Relaxed structures from a DFT study of these cases:
- H2 adsorbed on a full inhibitor layer of butanoic acid (bound by nPrCOOH → C4H7O* + O* + ½ H2; 3.9 per nm²) on bare Mo(110)
- the reaction C4H7O* + H2 → C4H8O + H* at a full inhibitor layer of butanoic acid (bound by nPrCOOH → C4H7O* + O* + ½ H2; 3.9 per nm²) on bare Mo(110)

They can include metastable forms and reference structures, such as a clean host or a free molecule. Learned potentials proposed many of the starting structures, and made any amorphous part.

A slab (C24H44Mo88O12), relaxed in r2SCAN+rVV10 with the first 44 atoms held:
168
Lattice="12.9631 0 0 -6.1003 11.8623 0 0 0 27.5" pbc="T T F"
Mo 6.482 0 6
Mo 9.15 0.539 6
Mo 11.819 1.078 6
Mo 1.525 1.618 6
Mo 4.194 2.157 6
Mo 6.863 2.696 6
Mo 9.532 3.235 6
Mo -0.762 3.774 6
Mo 1.906 4.314 6
Mo 4.575 4.853 6
Mo 7.244 5.392 6
Mo -3.05 5.931 6
Mo -0.381 6.47 6
Mo 2.288 7.01 6
Mo 4.957 7.549 6
Mo 7.625 8.088 6
Mo -2.669 8.627 6
Mo 0 9.166 6
Mo 2.669 9.706 6
Mo 5.338 10.245 6
Mo -4.957 10.784 6
Mo -2.288 11.323 6
Mo 0 0 8.223
Mo 2.669 0.539 8.223
Mo 5.338 1.078 8.223
Mo 8.007 1.618 8.223
Mo 10.676 2.157 8.223
Mo 0.381 2.696 8.223
Mo 3.05 3.235 8.223
Mo 5.719 3.774 8.223
Mo 8.388 4.314 8.223
Mo -1.906 4.853 8.223
Mo 0.763 5.392 8.223
Mo 3.431 5.931 8.223
Mo 6.1 6.47 8.223
Mo 8.769 7.01 8.223
Mo -1.525 7.549 8.223
Mo 1.144 8.088 8.223
Mo 3.813 8.627 8.223
Mo 6.482 9.166 8.223
Mo -3.813 9.706 8.223
Mo -1.144 10.245 8.223
Mo 1.525 10.784 8.223
Mo 4.194 11.323 8.223
Mo 9.11 0.545 10.418
Mo 4.189 2.142 10.376
Mo 9.523 3.262 10.424
Mo -3.028 5.93 10.438
Mo 2.334 6.968 10.406
Mo 2.673 9.648 10.423
Mo 0.377 11.829 10.446
Mo 11.796 1.111 10.481
Mo 1.533 1.621 10.476
Mo 6.846 2.685 10.46
Mo -0.746 3.763 10.472
Mo 1.892 4.305 10.455
Mo 4.594 4.829 10.468
Mo 7.275 5.424 10.489
Mo -0.368 6.487 10.461
Mo 5.004 7.564 10.477
Mo 7.638 8.117 10.489
Mo -2.652 8.62 10.491
Mo -0.011 9.162 10.464
Mo 5.322 10.302 10.46
Mo -4.971 10.79 10.507
Mo -2.286 11.317 10.477
Mo 2.559 0.544 12.612
Mo 5.23 1.103 12.627
Mo 7.98 1.63 12.581
Mo 10.609 2.122 12.622
Mo 5.72 3.782 12.57
Mo -1.901 4.867 12.637
Mo 0.819 5.41 12.609
Mo 3.838 8.614 12.574
Mo 1.555 10.788 12.612
Mo 3.11 3.194 12.667
Mo 8.367 4.305 12.658
Mo 3.405 5.957 12.653
Mo 6.196 6.518 12.689
Mo 8.853 7.091 12.727
Mo -1.504 7.539 12.713
Mo 1.17 8.045 12.675
Mo -3.747 9.704 12.676
Mo 4.106 11.276 12.652
Mo -0.017 0.197 12.761
Mo 0.381 2.805 12.769
Mo 6.419 9.222 12.796
Mo -1.106 10.281 12.77
O 11.27 0.649 13.841
O -1.286 3.302 13.834
O 6.803 4.899 13.814
O 4.681 2.651 13.885
O 2.813 7.504 13.864
O 4.793 9.788 13.889
C 6.905 0.268 14.083
O 9.464 5.466 14.129
C -4.51 11.153 14.141
C 2.346 4.517 14.153
C 7.263 7.879 14.234
O 0.987 4.245 14.318
C -2.374 6.293 14.259
O 8.565 8.364 14.338
C 0.264 8.969 14.302
O 7.174 10.678 14.3
O -0.53 11.763 14.307
O -1.1 8.913 14.393
H 8.022 2.111 14.565
H 2.969 0.646 15.077
C 7.486 1.227 15.084
H 4.061 5.277 15.174
C 3.031 4.975 15.418
H 5.766 6.859 15.38
H 1.999 9.62 15.35
C -3.796 11.664 15.374
H 9.227 0.038 15.52
C 6.749 7.325 15.537
H 6.667 1.745 15.6
C 0.958 9.373 15.579
H -0.397 1.006 15.679
C -1.978 6.451 15.695
H -0.952 6.813 15.712
H -3.091 10.883 15.692
H 0.914 2.181 15.762
H 2.529 5.866 15.814
H 9.882 2.39 15.946
H 7.422 6.528 15.882
H -1.55 4.366 16
H 0.478 10.272 15.981
C 8.54 0.699 16.059
H 3.505 2.975 16.063
H -2.597 7.245 16.139
H 1.159 7.313 16.17
H 5.948 9.195 16.217
C 0.443 1.346 16.283
C 3.103 3.892 16.503
C -2.083 5.167 16.52
C 1.436 0.227 16.56
H 9.834 4.859 16.588
C 0.947 8.274 16.649
C 6.609 8.415 16.601
C 9.313 1.84 16.702
H 8.042 0.087 16.817
H 2.089 3.675 16.846
H 7.589 8.878 16.752
H -5.2 11.206 16.922
H -0.051 8.199 17.088
H 5.024 11.127 17.063
H 0.034 1.736 17.219
H 8.638 2.547 17.194
H 4.996 4.542 17.332
H 2.986 8.59 17.294
H 2.122 0.526 17.359
H 10.021 1.474 17.445
C 3.974 4.344 17.666
C 1.983 8.549 17.729
H 4.796 10.931 17.744
H 5.099 7.385 17.764
C -1.497 5.36 17.912
H -0.434 5.611 17.857
C 6.076 7.851 17.909
H 3.588 5.263 18.115
H 1.797 9.507 18.221
H 6.747 7.089 18.315
H 4.018 3.584 18.449
H -2.001 6.169 18.449
H -1.593 4.451 18.509
H 1.976 7.772 18.496
H 5.964 8.634 18.662

A slab (C24H44Mo88O12), relaxed in r2SCAN+rVV10 with the first 44 atoms held:
168
Lattice="12.9631 0 0 -6.1003 11.8623 0 0 0 27.5" pbc="T T F"
Mo 6.482 0 6
Mo 9.15 0.539 6
Mo 11.819 1.078 6
Mo 1.525 1.618 6
Mo 4.194 2.157 6
Mo 6.863 2.696 6
Mo 9.532 3.235 6
Mo -0.762 3.774 6
Mo 1.906 4.314 6
Mo 4.575 4.853 6
Mo 7.244 5.392 6
Mo -3.05 5.931 6
Mo -0.381 6.47 6
Mo 2.288 7.01 6
Mo 4.957 7.549 6
Mo 7.625 8.088 6
Mo -2.669 8.627 6
Mo 0 9.166 6
Mo 2.669 9.706 6
Mo 5.338 10.245 6
Mo -4.957 10.784 6
Mo -2.288 11.323 6
Mo 0 0 8.223
Mo 2.669 0.539 8.223
Mo 5.338 1.078 8.223
Mo 8.007 1.618 8.223
Mo 10.676 2.157 8.223
Mo 0.381 2.696 8.223
Mo 3.05 3.235 8.223
Mo 5.719 3.774 8.223
Mo 8.388 4.314 8.223
Mo -1.906 4.853 8.223
Mo 0.763 5.392 8.223
Mo 3.431 5.931 8.223
Mo 6.1 6.47 8.223
Mo 8.769 7.01 8.223
Mo -1.525 7.549 8.223
Mo 1.144 8.088 8.223
Mo 3.813 8.627 8.223
Mo 6.482 9.166 8.223
Mo -3.813 9.706 8.223
Mo -1.144 10.245 8.223
Mo 1.525 10.784 8.223
Mo 4.194 11.323 8.223
Mo 9.112 0.549 10.421
Mo 4.192 2.142 10.375
Mo 9.524 3.263 10.427
Mo -3.03 5.93 10.441
Mo 2.333 6.969 10.406
Mo 2.675 9.649 10.423
Mo 0.378 11.828 10.445
Mo 11.798 1.113 10.485
Mo 1.534 1.621 10.476
Mo 6.845 2.683 10.461
Mo -0.748 3.767 10.475
Mo 1.892 4.305 10.455
Mo 4.594 4.828 10.468
Mo 7.273 5.422 10.49
Mo -0.37 6.488 10.462
Mo 5.001 7.561 10.473
Mo 7.634 8.115 10.483
Mo -2.655 8.619 10.491
Mo -0.011 9.16 10.465
Mo 5.321 10.305 10.457
Mo -4.969 10.791 10.505
Mo -2.284 11.315 10.473
Mo 2.562 0.547 12.603
Mo 5.229 1.098 12.63
Mo 7.986 1.626 12.584
Mo 10.614 2.124 12.632
Mo 5.719 3.78 12.573
Mo -1.897 4.867 12.644
Mo 0.818 5.412 12.612
Mo 3.838 8.616 12.572
Mo 1.558 10.786 12.606
Mo 3.109 3.195 12.665
Mo 8.362 4.303 12.656
Mo 3.405 5.96 12.651
Mo 6.19 6.516 12.69
Mo 8.837 7.1 12.724
Mo -1.51 7.532 12.713
Mo 1.17 8.046 12.675
Mo -3.741 9.702 12.673
Mo 4.114 11.284 12.656
Mo -0.013 0.209 12.769
Mo 0.378 2.811 12.775
Mo 6.423 9.222 12.774
Mo -1.105 10.277 12.77
O 6.799 4.902 13.816
O 11.284 0.657 13.853
O 4.68 2.646 13.885
O -1.289 3.311 13.851
O 2.816 7.505 13.864
O 4.797 9.79 13.879
C 6.913 0.257 14.083
O 9.454 5.453 14.114
C -4.498 11.157 14.136
C 2.345 4.517 14.151
C 7.246 7.895 14.233
O 0.987 4.237 14.319
C -2.423 6.318 14.261
O 8.551 8.366 14.342
C 0.251 8.943 14.308
O 7.178 10.666 14.258
O -0.52 11.754 14.31
O -1.112 8.899 14.392
H 8.077 2.061 14.591
C 7.519 1.188 15.098
H 3.144 0.316 15.227
H 4.054 5.259 15.204
C 3.02 4.957 15.427
H 5.733 6.896 15.379
H 1.984 9.564 15.375
C -3.87 11.594 15.436
C 6.705 7.383 15.542
H 3.105 11.771 15.49
H 6.718 1.713 15.632
C 0.937 9.331 15.592
C -2.087 6.521 15.71
H 2.513 5.84 15.833
H -1.005 6.642 15.779
H 1.076 1.48 15.877
H 9.995 2.211 15.948
H 7.382 6.609 15.929
H -3.506 10.684 15.939
H 3.521 2.958 16.037
H -2.52 7.479 16.03
H 0.464 10.234 15.994
C 8.563 0.596 16.05
H -2.203 4.44 16.221
H 1.094 7.262 16.166
H 5.814 9.235 16.181
C 1.3 0.519 16.353
H -5.754 11.853 16.44
C 3.06 3.845 16.48
H -0.427 3.111 16.594
C -2.542 5.394 16.632
C 6.522 8.501 16.574
C 9.414 1.674 16.703
H 2.032 3.581 16.745
H 9.328 5.349 16.653
C 0.898 8.223 16.653
H 7.477 9.023 16.698
H 8.043 -0.001 16.805
H -0.105 8.164 17.084
H 8.798 2.402 17.238
H -0.452 3.003 17.33
H 2.938 8.495 17.313
H 10.121 1.24 17.411
H 4.872 4.518 17.458
C 1.916 0.733 17.727
H 2.897 1.209 17.651
C 3.835 4.284 17.714
C 1.932 8.468 17.741
H 5.101 7.402 17.789
C 6.044 7.941 17.906
C -1.994 5.584 18.038
H -0.901 5.597 18.032
H 3.394 5.181 18.159
H 1.761 9.424 18.243
H -4.05 11.643 18.246
H 6.772 7.241 18.324
H 1.285 1.368 18.352
H 3.845 3.504 18.477
H -2.335 6.528 18.472
H 1.907 7.684 18.501
H 5.885 8.736 18.637
H -2.313 4.776 18.7

A slab (C24H42Mo88O12), relaxed in r2SCAN+rVV10 with the first 44 atoms held:
166
Lattice="12.9631 0 0 -6.1003 11.8623 0 0 0 27.5" pbc="T T F"
Mo 6.482 0 6
Mo 9.15 0.539 6
Mo 11.819 1.078 6
Mo 1.525 1.618 6
Mo 4.194 2.157 6
Mo 6.863 2.696 6
Mo 9.532 3.235 6
Mo -0.762 3.774 6
Mo 1.906 4.314 6
Mo 4.575 4.853 6
Mo 7.244 5.392 6
Mo -3.05 5.931 6
Mo -0.381 6.47 6
Mo 2.288 7.01 6
Mo 4.957 7.549 6
Mo 7.625 8.088 6
Mo -2.669 8.627 6
Mo 0 9.166 6
Mo 2.669 9.706 6
Mo 5.338 10.245 6
Mo -4.957 10.784 6
Mo -2.288 11.323 6
Mo 0 0 8.223
Mo 2.669 0.539 8.223
Mo 5.338 1.078 8.223
Mo 8.007 1.618 8.223
Mo 10.676 2.157 8.223
Mo 0.381 2.696 8.223
Mo 3.05 3.235 8.223
Mo 5.719 3.774 8.223
Mo 8.388 4.314 8.223
Mo -1.906 4.853 8.223
Mo 0.763 5.392 8.223
Mo 3.431 5.931 8.223
Mo 6.1 6.47 8.223
Mo 8.769 7.01 8.223
Mo -1.525 7.549 8.223
Mo 1.144 8.088 8.223
Mo 3.813 8.627 8.223
Mo 6.482 9.166 8.223
Mo -3.813 9.706 8.223
Mo -1.144 10.245 8.223
Mo 1.525 10.784 8.223
Mo 4.194 11.323 8.223
Mo 9.111 0.547 10.42
Mo 4.192 2.143 10.375
Mo 9.522 3.261 10.425
Mo -3.031 5.931 10.44
Mo 2.334 6.969 10.406
Mo 2.674 9.649 10.423
Mo 0.377 11.828 10.446
Mo 11.796 1.111 10.481
Mo 1.535 1.621 10.475
Mo 6.845 2.684 10.461
Mo -0.748 3.765 10.471
Mo 1.891 4.306 10.454
Mo 4.593 4.829 10.469
Mo 7.274 5.423 10.492
Mo -0.369 6.488 10.461
Mo 5.002 7.562 10.474
Mo 7.638 8.116 10.487
Mo -2.653 8.621 10.494
Mo -0.011 9.162 10.465
Mo 5.322 10.304 10.455
Mo -4.968 10.79 10.506
Mo -2.284 11.317 10.476
Mo 2.562 0.548 12.605
Mo 5.229 1.102 12.633
Mo 7.985 1.627 12.583
Mo 10.612 2.121 12.626
Mo 5.718 3.781 12.575
Mo -1.901 4.865 12.636
Mo 0.817 5.414 12.609
Mo 3.404 5.958 12.65
Mo 3.837 8.614 12.572
Mo 1.559 10.785 12.607
Mo 3.11 3.197 12.667
Mo 8.365 4.303 12.66
Mo 6.196 6.515 12.691
Mo 8.844 7.098 12.733
Mo -1.51 7.541 12.713
Mo 1.168 8.049 12.68
Mo -3.74 9.704 12.684
Mo 4.114 11.281 12.653
Mo -0.014 0.207 12.762
Mo 0.38 2.809 12.766
Mo 6.426 9.218 12.774
Mo -1.104 10.279 12.775
O 11.285 0.654 13.848
O -1.287 3.303 13.835
O 6.803 4.899 13.819
O 4.676 2.649 13.889
O 2.818 7.502 13.864
O 4.797 9.787 13.877
C 6.918 0.265 14.082
O 9.459 5.467 14.126
C -4.509 11.17 14.143
C 2.337 4.516 14.152
C 7.254 7.898 14.234
O 0.977 4.238 14.31
C -2.376 6.288 14.256
C 0.256 8.949 14.317
O 7.174 10.661 14.251
O -0.514 11.759 14.31
O 8.561 8.365 14.351
O -1.107 8.904 14.397
H 8.076 2.071 14.59
C 7.527 1.192 15.098
H 3.073 0.402 15.25
H 4.038 5.232 15.239
C 2.993 4.954 15.437
H 5.74 6.879 15.359
H 1.987 9.584 15.381
C -3.923 11.648 15.449
C 6.704 7.378 15.536
H 3.127 11.789 15.471
H 6.726 1.712 15.639
C 0.938 9.362 15.596
C -1.97 6.434 15.691
H -0.931 6.759 15.703
H 2.493 5.852 15.821
H 0.948 1.498 15.862
H 9.989 2.242 15.95
H 7.385 6.612 15.933
C 8.581 0.603 16.041
H -1.619 4.336 15.997
H 0.466 10.277 15.97
H -3.534 10.759 15.971
H 3.45 2.958 16.086
H -2.558 7.251 16.136
H 5.8 9.233 16.145
C 1.196 0.542 16.341
H 1.161 7.327 16.262
H -5.839 11.84 16.399
C 2.976 3.852 16.5
C -2.116 5.157 16.521
H 9.791 4.887 16.6
C 6.487 8.493 16.564
C 9.426 1.681 16.701
H 1.934 3.597 16.717
C 0.886 8.294 16.694
H 7.44 9.008 16.729
H 1.972 11.856 16.793
H -0.138 8.2 17.066
H 8.806 2.389 17.258
H 10.147 1.244 17.393
H 2.859 8.717 17.476
H 4.74 4.529 17.56
C 1.762 0.77 17.735
H 2.727 1.279 17.692
H 5 7.411 17.71
C 3.692 4.297 17.767
H -0.437 5.542 17.836
C 1.831 8.638 17.837
C -1.508 5.334 17.905
C 5.947 7.932 17.872
H 3.231 5.197 18.184
H 1.09 1.379 18.342
H 6.644 7.215 18.314
H 1.564 9.594 18.294
H -4.187 11.681 18.252
H -1.972 6.164 18.444
H 3.665 3.522 18.535
H -1.634 4.432 18.509
H 1.804 7.877 18.619
H 5.771 8.724 18.602

A slab (C20H36Mo88O11), relaxed in r2SCAN+rVV10 with the first 44 atoms held:
155
Lattice="12.9631 0 0 -6.1003 11.8623 0 0 0 27.5" pbc="T T F"
Mo 6.482 0 6
Mo 9.15 0.539 6
Mo 11.819 1.078 6
Mo 1.525 1.618 6
Mo 4.194 2.157 6
Mo 6.863 2.696 6
Mo 9.532 3.235 6
Mo -0.762 3.774 6
Mo 1.906 4.314 6
Mo 4.575 4.853 6
Mo 7.244 5.392 6
Mo -3.05 5.931 6
Mo -0.381 6.47 6
Mo 2.288 7.01 6
Mo 4.957 7.549 6
Mo 7.625 8.088 6
Mo -2.669 8.627 6
Mo 0 9.166 6
Mo 2.669 9.706 6
Mo 5.338 10.245 6
Mo -4.957 10.784 6
Mo -2.288 11.323 6
Mo 0 0 8.223
Mo 2.669 0.539 8.223
Mo 5.338 1.078 8.223
Mo 8.007 1.618 8.223
Mo 10.676 2.157 8.223
Mo 0.381 2.696 8.223
Mo 3.05 3.235 8.223
Mo 5.719 3.774 8.223
Mo 8.388 4.314 8.223
Mo -1.906 4.853 8.223
Mo 0.763 5.392 8.223
Mo 3.431 5.931 8.223
Mo 6.1 6.47 8.223
Mo 8.769 7.01 8.223
Mo -1.525 7.549 8.223
Mo 1.144 8.088 8.223
Mo 3.813 8.627 8.223
Mo 6.482 9.166 8.223
Mo -3.813 9.706 8.223
Mo -1.144 10.245 8.223
Mo 1.525 10.784 8.223
Mo 4.194 11.323 8.223
Mo 9.111 0.542 10.425
Mo 4.192 2.143 10.388
Mo 9.535 3.249 10.437
Mo 2.334 6.971 10.407
Mo 2.67 9.649 10.427
Mo 5.318 10.298 10.437
Mo 11.812 1.094 10.494
Mo 1.532 1.624 10.47
Mo 6.853 2.685 10.459
Mo -0.756 3.76 10.485
Mo 1.892 4.307 10.464
Mo 4.591 4.827 10.47
Mo 7.279 5.423 10.488
Mo -3.03 5.933 10.453
Mo -0.379 6.491 10.46
Mo 4.995 7.559 10.468
Mo 7.64 8.114 10.461
Mo -2.662 8.642 10.525
Mo -0.012 9.167 10.471
Mo -4.961 10.786 10.455
Mo -2.282 11.322 10.464
Mo 0.377 11.829 10.455
Mo 2.54 0.505 12.578
Mo 5.249 1.11 12.641
Mo 7.988 1.622 12.592
Mo 5.732 3.782 12.573
Mo 0.805 5.422 12.595
Mo 3.841 8.616 12.579
Mo 1.547 10.777 12.627
Mo -0.011 0.119 12.653
Mo 10.609 2.107 12.655
Mo 3.113 3.184 12.688
Mo 8.373 4.311 12.656
Mo -1.896 4.865 12.673
Mo 3.397 5.96 12.667
Mo 6.195 6.506 12.667
Mo -1.493 7.554 12.722
Mo 1.184 8.044 12.678
Mo 6.44 9.189 12.684
Mo -3.856 9.793 12.661
Mo 4.123 11.259 12.662
Mo 0.387 2.827 12.818
Mo 8.856 7.136 12.762
Mo -1.143 10.31 12.79
H 1.992 1.973 13.717
O 11.403 0.588 13.82
O 6.801 4.911 13.813
O 4.726 2.669 13.886
O -1.3 3.291 13.873
O 2.828 7.511 13.877
O 4.879 9.791 13.864
C 6.905 0.257 14.101
O 9.412 5.514 14.118
C 2.334 4.541 14.151
C 7.22 7.925 14.218
O 0.962 4.293 14.314
C -2.396 6.31 14.264
O 8.479 8.523 14.311
C 0.273 9.003 14.284
O -0.533 11.785 14.332
O -1.095 8.918 14.379
H 8.05 2.085 14.59
C 7.521 1.195 15.104
H 4.048 5.21 15.251
C 3.001 4.934 15.446
H 5.786 6.861 15.398
H 1.996 9.635 15.358
C 6.727 7.409 15.543
H 3.141 11.816 15.465
C 0.954 9.383 15.574
H 6.72 1.707 15.651
C -2.052 6.488 15.71
H -1.032 6.864 15.76
H 9.97 2.286 15.935
H 2.509 5.824 15.859
H 7.452 6.682 15.935
C 8.59 0.622 16.039
H 3.459 2.917 16.045
H -1.597 4.413 16.046
H 0.469 10.272 15.99
H -2.695 7.275 16.13
H 1.125 7.307 16.122
H 5.741 9.218 16.157
C 2.982 3.8 16.479
C -2.166 5.206 16.539
H 9.755 4.877 16.563
C 0.937 8.262 16.622
C 6.492 8.532 16.559
C 9.421 1.715 16.69
H 1.94 3.538 16.685
H 7.418 9.104 16.672
H 8.095 0.007 16.796
H -0.056 8.199 17.073
H 2.989 8.526 17.249
H 8.794 2.414 17.25
H 10.155 1.292 17.378
H 4.744 4.452 17.558
C 1.991 8.498 17.694
C 3.695 4.213 17.758
H 5.133 7.377 17.793
H -0.588 5.692 17.943
C 6.045 7.971 17.901
C -1.646 5.419 17.954
H 3.232 5.1 18.2
H 1.827 9.449 18.207
H 6.811 7.322 18.332
H 1.978 7.707 18.448
H 3.67 3.416 18.502
H -2.19 6.219 18.463
H -1.748 4.511 18.552
H 5.839 8.768 18.617

A slab (C20H36Mo88O11), relaxed in r2SCAN+rVV10 with the first 44 atoms held:
155
Lattice="12.9631 0 0 -6.1003 11.8623 0 0 0 27.5" pbc="T T F"
Mo 6.482 0 6
Mo 9.15 0.539 6
Mo 11.819 1.078 6
Mo 1.525 1.618 6
Mo 4.194 2.157 6
Mo 6.863 2.696 6
Mo 9.532 3.235 6
Mo -0.762 3.774 6
Mo 1.906 4.314 6
Mo 4.575 4.853 6
Mo 7.244 5.392 6
Mo -3.05 5.931 6
Mo -0.381 6.47 6
Mo 2.288 7.01 6
Mo 4.956 7.549 6
Mo 7.625 8.088 6
Mo -2.669 8.627 6
Mo 0 9.166 6
Mo 2.669 9.706 6
Mo 5.338 10.245 6
Mo -4.956 10.784 6
Mo -2.288 11.323 6
Mo 0 0 8.223
Mo 2.669 0.539 8.223
Mo 5.338 1.078 8.223
Mo 8.007 1.618 8.223
Mo 10.676 2.157 8.223
Mo 0.381 2.696 8.223
Mo 3.05 3.235 8.223
Mo 5.719 3.774 8.223
Mo 8.388 4.314 8.223
Mo -1.906 4.853 8.223
Mo 0.763 5.392 8.223
Mo 3.431 5.931 8.223
Mo 6.1 6.47 8.223
Mo 8.769 7.01 8.223
Mo -1.525 7.549 8.223
Mo 1.144 8.088 8.223
Mo 3.813 8.627 8.223
Mo 6.482 9.166 8.223
Mo -3.813 9.706 8.223
Mo -1.144 10.245 8.223
Mo 1.525 10.784 8.223
Mo 4.194 11.323 8.223
Mo 9.118 0.536 10.429
Mo 4.199 2.139 10.383
Mo 9.544 3.25 10.443
Mo -3.012 5.932 10.443
Mo 2.33 6.963 10.409
Mo 7.624 8.115 10.45
Mo 2.672 9.646 10.426
Mo 11.817 1.094 10.502
Mo 1.54 1.625 10.467
Mo 6.855 2.677 10.455
Mo -0.747 3.772 10.485
Mo 1.891 4.308 10.457
Mo 4.593 4.823 10.465
Mo 7.282 5.421 10.492
Mo -0.384 6.498 10.468
Mo 4.989 7.55 10.462
Mo -2.667 8.654 10.524
Mo -0.016 9.163 10.472
Mo 5.32 10.282 10.455
Mo -4.958 10.791 10.485
Mo -2.267 11.328 10.452
Mo 0.382 11.826 10.453
Mo 2.557 0.533 12.594
Mo 5.243 1.117 12.64
Mo 7.99 1.607 12.594
Mo 5.731 3.776 12.565
Mo 8.352 4.301 12.646
Mo 0.796 5.431 12.615
Mo 3.831 8.62 12.576
Mo 1.544 10.763 12.624
Mo 0.001 0.16 12.669
Mo 10.607 2.111 12.653
Mo 3.119 3.205 12.664
Mo -1.893 4.88 12.693
Mo 3.411 5.97 12.66
Mo 6.154 6.503 12.675
Mo 8.865 7.102 12.711
Mo 1.18 8.038 12.667
Mo 6.487 9.146 12.672
Mo -3.855 9.818 12.667
Mo 4.139 11.252 12.673
Mo 0.382 2.835 12.785
Mo -1.518 7.565 12.788
Mo -1.153 10.32 12.792
O 11.365 0.587 13.831
H 1.134 1.236 13.791
O 6.786 4.919 13.81
O 4.912 9.75 13.848
O 4.691 2.662 13.885
O -1.318 3.302 13.873
O 2.814 7.496 13.876
C 6.915 0.239 14.104
O 9.491 5.416 14.076
C 2.337 4.501 14.157
C 7.577 7.892 14.225
O 0.969 4.26 14.309
C -2.597 6.497 14.323
C 0.302 9.008 14.281
O 7.853 9.25 14.31
O -0.528 11.788 14.33
O -1.071 8.958 14.392
H 8.075 2.063 14.586
C 7.536 1.179 15.103
H 5.883 6.982 15.237
H 4.047 5.166 15.265
H 2.045 9.491 15.41
C 2.998 4.897 15.455
C 6.911 7.321 15.47
H 3.142 11.783 15.47
H 6.74 1.699 15.648
C 0.983 9.302 15.59
H 7.434 6.4 15.753
C -2.462 6.681 15.804
H 10.006 2.244 15.916
H 2.51 5.791 15.864
C 8.601 0.603 16.039
H 3.419 2.872 16.048
H 0.987 7.193 16.014
H -1.97 7.633 16.002
H 0.544 10.201 16.036
H -0.681 5.498 16.082
H -2.163 4.579 16.169
H 9.492 6.738 16.231
H 6.26 9.176 16.337
C 2.961 3.763 16.486
C -1.704 5.525 16.468
C 0.843 8.127 16.567
C 6.821 8.29 16.644
C 9.447 1.693 16.679
H 1.916 3.52 16.698
H 8.101 0.001 16.804
H 7.826 8.634 16.906
H -0.175 8.106 16.959
H 8.828 2.406 17.23
H 2.868 8.192 17.319
H 10.175 1.268 17.372
H 4.744 4.372 17.556
H 5.158 7.261 17.582
C 1.846 8.221 17.706
C 3.692 4.157 17.762
C 6.157 7.623 17.841
C -1.704 5.644 17.985
H 3.254 5.053 18.208
H 6.735 6.763 18.187
H -1.251 6.583 18.313
H 1.728 9.155 18.262
H -1.147 4.825 18.443
H -2.723 5.616 18.38
H 1.727 7.395 18.41
H 3.653 3.359 18.505
H 6.053 8.316 18.677
